Task: estimate the r2SCAN0 result for Ba3In4O9 (space group R32).
Answer: ε_inf 3.82, lowest zone-center optical phonon frequency -52 cm⁻¹ and max. Gamma-point phonon frequency (incl. LO/TO splitting) 717 cm⁻¹

Task: estimate the HSE06 result for Na2Ti12O25 (space group P1).
Answer: ε_inf 4.45, lowest zone-center optical phonon frequency 43 cm⁻¹ and max. Gamma-point phonon frequency (incl. LO/TO splitting) 1031 cm⁻¹

Task: estimate the r2SCAN result for SrBiVO5 (space group P-1).
Answer: ε_inf 4.06, lowest zone-center optical phonon frequency 72 cm⁻¹, max. Gamma-point phonon frequency (incl. LO/TO splitting) 917 cm⁻¹, lowest polar phonon frequency 88 cm⁻¹ and birefringence Δn at zero frequency 1.35

Q: What does r2SCAN give for zircon-type ScVO4 (space group I41/amd)?
A: The ε_inf is 4.66, the lowest zone-center optical phonon frequency is 104 cm⁻¹, the max. Gamma-point phonon frequency (incl. LO/TO splitting) is 975 cm⁻¹ and the average frequency of the IR-active modes is 229 cm⁻¹.

Q: What does B3LYP give for MgBeGe2As4 (space group I-4)?
A: The ε_inf is 10.68, the lowest zone-center optical phonon frequency is 96 cm⁻¹ and the max. Gamma-point phonon frequency (incl. LO/TO splitting) is 466 cm⁻¹.

Q: What does r2SCAN give for GeS2 (space group I-42d)?
A: The ε_inf is 5.32, the lowest zone-center optical phonon frequency is 102 cm⁻¹, the max. Gamma-point phonon frequency (incl. LO/TO splitting) is 420 cm⁻¹ and the average frequency of the IR-active modes is 179 cm⁻¹.

Task: estimate the r2SCAN result for Cu2SiSe3 (space group Cc).
Answer: ε_inf 10.20

Q: What does r2SCANh give for monoclinic In2Ge2O7?
A: The ε_inf is 3.41, the lowest zone-center optical phonon frequency is 38 cm⁻¹ and the max. Gamma-point phonon frequency (incl. LO/TO splitting) is 1082 cm⁻¹.

Q: What does HSE06, on the structure from r2SCAN give for perovskite GdInO3?
A: The ε_inf is 4.15.

Q: What does HSE06, on the structure from r2SCAN give for Ca2InRuO6 (space group C2/m)?
A: The ε_inf is 5.06.

Q: What does r2SCANh give for Ge(TeO3)2 (space group P21/c)?
A: The ε_inf is 3.50, the lowest zone-center optical phonon frequency is 64 cm⁻¹ and the max. Gamma-point phonon frequency (incl. LO/TO splitting) is 821 cm⁻¹.

Q: What does PBEsol give for double perovskite Ca2InTaO6?
A: The ε_inf is 4.57, the lowest zone-center optical phonon frequency is 81 cm⁻¹, the max. Gamma-point phonon frequency (incl. LO/TO splitting) is 776 cm⁻¹, the birefringence Δn at zero frequency is 1.15 and the lowest polar phonon frequency is 91 cm⁻¹.

Q: What does PBEsol+U give for Magnéli phase V5O9 (space group P-1)?
A: The ε_inf is 16.29, the frequency of the lowest-lying optical mode is -29 cm⁻¹ and the max. Gamma-point phonon frequency (incl. LO/TO splitting) is 729 cm⁻¹.

Task: estimate the r2SCAN result for calcite CaCO3 (space group R-3c).
Answer: ε_inf 2.63, lowest zone-center optical phonon frequency 98 cm⁻¹, max. Gamma-point phonon frequency (incl. LO/TO splitting) 1560 cm⁻¹ and average frequency of the IR-active modes 134 cm⁻¹
In the lab, it shows an electronic permittivity of 2.182 (calcite, along c, extrapolated from visible refractive index, refractive index dispersion).

Task: estimate the PBE0 result for DyAlO3 perovskite.
Answer: ε_inf 3.72, lowest zone-center optical phonon frequency 100 cm⁻¹ and max. Gamma-point phonon frequency (incl. LO/TO splitting) 765 cm⁻¹

Task: estimate the r2SCAN result for KCuZnTe2 (space group I-4m2).
Answer: ε_inf 6.67

Task: estimate the r2SCAN result for Li2SiSe3 (space group Cmc21).
Answer: ε_inf 4.73

Q: What does HSE06 give for ZnZrNb2O8 (space group P2)?
A: The ε_inf is 4.70, the lowest zone-center optical phonon frequency is 109 cm⁻¹ and the max. Gamma-point phonon frequency (incl. LO/TO splitting) is 863 cm⁻¹.

Task: estimate the r2SCAN result for La3InTe6 (space group Pnnm).
Answer: ε_inf 11.44

Q: What does r2SCAN give for Na2Zr(OH)6 (space group P-3)?
A: The ε_inf is 2.65.

Task: estimate the r2SCANh result for CdBeS2 (space group Pna21).
Answer: ε_inf 5.14, lowest zone-center optical phonon frequency 61 cm⁻¹ and max. Gamma-point phonon frequency (incl. LO/TO splitting) 596 cm⁻¹

Q: What does r2SCAN give for Sc2Zr5O13 (space group R3)?
A: The ε_inf is 4.87, the lowest zone-center optical phonon frequency is 75 cm⁻¹, the max. Gamma-point phonon frequency (incl. LO/TO splitting) is 755 cm⁻¹ and the average frequency of the IR-active modes is 141 cm⁻¹.

Task: estimate the r2SCAN result for olivine-type Cd2GeO4 (space group Pnma).
Answer: ε_inf 3.84, lowest zone-center optical phonon frequency 35 cm⁻¹, max. Gamma-point phonon frequency (incl. LO/TO splitting) 800 cm⁻¹ and average frequency of the IR-active modes 212 cm⁻¹

Task: estimate the HSEsol result for ordered Mg0.5Cd0.5Te (space group P-4m2).
Answer: ε_inf 6.00, lowest zone-center optical phonon frequency 46 cm⁻¹ and max. Gamma-point phonon frequency (incl. LO/TO splitting) 284 cm⁻¹

Task: estimate the r2SCAN0 result for Ba2YF7 (space group C2/c).
Answer: ε_inf 2.39, lowest zone-center optical phonon frequency 74 cm⁻¹ and max. Gamma-point phonon frequency (incl. LO/TO splitting) 449 cm⁻¹

Task: estimate the HSEsol result for Ag2Al2Te3Se (space group C2).
Answer: ε_inf 7.02, lowest zone-center optical phonon frequency 34 cm⁻¹ and max. Gamma-point phonon frequency (incl. LO/TO splitting) 360 cm⁻¹

Q: What does r2SCANh give for Na3B3As2O9 (space group P21/c)?
A: The ε_inf is 2.87, the lowest zone-center optical phonon frequency is 33 cm⁻¹ and the max. Gamma-point phonon frequency (incl. LO/TO splitting) is 1566 cm⁻¹.

Task: estimate the r2SCAN result for Li3BiS3 (space group P-31m).
Answer: ε_inf 6.24, lowest zone-center optical phonon frequency 30 cm⁻¹, max. Gamma-point phonon frequency (incl. LO/TO splitting) 421 cm⁻¹ and average frequency of the IR-active modes 103 cm⁻¹

Task: estimate the r2SCAN result for calcite-type ScBO3 (space group R-3c).
Answer: ε_inf 3.63, lowest zone-center optical phonon frequency 188 cm⁻¹, max. Gamma-point phonon frequency (incl. LO/TO splitting) 1383 cm⁻¹, lowest polar phonon frequency 188 cm⁻¹ and birefringence Δn at zero frequency 0.107

Task: estimate the HSE06, on the structure from r2SCAN+U result for ZnCo3Fe8O16 (space group P1).
Answer: ε_inf 5.28

Task: estimate the HSE06 result for scheelite-type BaWO4 (space group I41/a).
Answer: ε_inf 3.13, lowest zone-center optical phonon frequency 65 cm⁻¹ and max. Gamma-point phonon frequency (incl. LO/TO splitting) 960 cm⁻¹

Task: estimate the r2SCAN result for wolframite-type MgWO4 (space group P2/c).
Answer: ε_inf 4.10, frequency of the lowest-lying optical mode 98 cm⁻¹ and max. Gamma-point phonon frequency (incl. LO/TO splitting) 924 cm⁻¹